1. diamond cubic Si(1 1 1) in Fd-3m, no. 227, 15.7 Å film with H-terminated surfaces: HSEsol ionization energy 5.14 eV
2. tetragonal GaIn₂P₃(1 0 0) in I-4m2, no. 119, film thickness 8.1 Å: RPBE ionization energy 5.14 eV
3. bulk Janus 3R-MoSSe, sheet, 2 monolayers: PBE+D3(BJ) (remark: doubtful) ionization energy 5.75 eV
4. orthorhombic As₂B₃Sb(0 1 0) in Imm2, no. 44, film thickness 15.7 Å: r2SCAN meta-GGA ionization energy 4.83 eV
5. beta-N₄Si₃(0001), film thickness 7.3 Å: PBE+D3 ionization energy 5.67 eV
6. gamma-AlLiO₂(0 0 1), film thickness 6.3 Å: WC ionization energy 6.42 eV
7. In2GaPAs2 in P3m1, (11-20) surface, 4.2 Å film: HSE06 hybrid DFT ionization energy 5.63 eV
8. Bi₂Te₃, point defect V_Te× (3-fold site) in a sheet, supercell of 35 atoms: r2SCAN+D4 ionization energy 5.08 eV
9. monoclinic Al₄As₃F₃(0 1 0) in Cm, no. 8, film thickness 4.0 Å: GGA-PBE ionization energy 5.91 eV
10. Ga2SeS in P63mc, sheet, 2 layers: GGA-PBE (remark: doubtful) ionization energy 5.95 eV
11. zinc-blende CuCl in F-43m, (110) surface, 11.2 Å film: GGA-PBEsol ionization energy 5.43 eV
12. PtSe2, sheet: GGA-PBE ionization energy 5.75 eV
13. ScAlN2 in R-3m, (10-10) surface, 4.4 Å film: GGA-PBEsol ionization energy 3.53 eV
14. tetragonal In₂MoO₆(0 0 1) in P4₂/mnm, no. 136, film thickness 4.8 Å: GGA-PBE ionization energy 5.16 eV
15. ferroelectric orthorhombic HfO₂(1 0 0), film thickness 10.4 Å: HSE06@PBE ionization energy 8.33 eV
16. monoclinic In₂SSe in Cm, no. 8, sheet, 1 ML: PBE+D3(BJ) (remark: doubtful) ionization energy 6.13 eV